Simulation summary

Li2Ca3C4 in I4/mmm by linear response in r2SCAN → λ 0.55
ThBiSb in I4/mmm, No. 139 by linear response in PBEsol → λ 0.25
CaIrSb in F-43m, No. 216 by linear response in r2SCAN → λ 1.14
PdAsS in Pmn2_1, No. 31 by linear response in PBEsol → λ 0.53
W2Si in I4/mcm, No. 140 by linear response in PBEsol → λ 0.56
NaBa in Pm-3m, No. 221 by linear response in PBEsol → λ 0.34
BaIr2C in P4/mmm, No. 123 by linear response in PBEsol → λ 0.49
Sc3Al3Ge2Si in P-62m, No. 189 by linear response in PBEsol → λ 0.36
LaRu2CP in Cmcm, No. 63 by linear response in r2SCAN → λ 0.30
HfSb2 in I4/mcm by linear response in PBEsol → λ 0.15
ScRhH2 in P4/mmm by linear response in PBEsol → λ 0.50
TiNbC2 in R-3m, No. 166 by linear response in PBEsol → λ 0.51
LaAl in Cmcm, No. 63 by linear response in PBEsol → λ 0.28
Ir3Si in I4/mcm by linear response in PBEsol → λ 0.48
L10 TiGa in P4/mmm by linear response in PBEsol → λ 0.35
Ta2RuH in I4/mcm, No. 140 by linear response in PBEsol → λ 1.04
ScMoB3 in Cmcm by linear response in r2SCAN → λ 0.31
ScPd5Al2 in I4/mmm, No. 139 by linear response in PBEsol → λ 0.12
LiTi2Mo in Fm-3m by linear response in PBEsol → λ 0.42
Li7In in Fm-3m, No. 225 by linear response in r2SCAN → λ 0.54
RhPb2 in Fm-3m, No. 225 by linear response in PBEsol → λ 0.48
Rh2H3 in P-4m2, No. 115 by linear response in PBEsol → λ 0.51
Rh3Pb2S2 in R-3m, No. 166 by linear response in PBEsol → λ 0.42
SrAcTl2 in Fm-3m, No. 225 by linear response in PBEsol → λ 0.78
LiRh2P in Fm-3m, No. 225 by linear response in PBEsol → λ 0.28
Cs2AgGeBr4Cl2 in I4/mmm, No. 139 by linear response in r2SCAN → λ 1.56
LaNiN in P4_2/mmc, No. 131 by linear response in PBEsol → λ 0.40
ScMg2Zr2 in I4/mmm by linear response in PBEsol → λ 0.48
Tc2Al in I4/mmm by linear response in PBEsol → λ 0.34
ScMg3 in Fm-3m, No. 225 by linear response in PBEsol → λ 0.22
LaIn2 in Imma, No. 74 by linear response in PBEsol → λ 0.43
Li2PtGe in F-43m, No. 216 by linear response in PBEsol → λ 0.54